r2SCAN run on amorphous ternary oxide containing indium and gallium in a mole ratio of 3 to 1, In atom (bonded to 5 O at 2.05 to 2.24 Å), defect-free, quenched sample 2 (remark: such values missed their lab check, which had only other elements; a learned potential made the glass) finished: quadrupole coupling C_Q of ¹¹⁵In = -216 MHz, field-gradient asymmetry η = 0.77